{"compound": "anatase TiO2", "space_group": "I41/amd, #141", "system": "N substituting for O, charge 0, spin 1/2, about C2v symmetry, nucleus: Ti with 5 O at 1.92 to 2.00 Å and 1 N at 1.98 Å, 1.98 Å from the atom with the most spin, mean of 2 alike", "method": "PBEsol on HSE06 geometries", "remark": "this charge is never the stable one", "isotropic ⁴⁷Ti hyperfine coupling a [MHz]": 3.00, "axial ⁴⁷Ti hyperfine coupling b (A∥ = a + 2b) [MHz]": 0.20, "quadrupole coupling eQVzz/h of ⁴⁷Ti [MHz]": 14.8, "net spin on the atom (in its Voronoi cell) [electrons]": -0.017}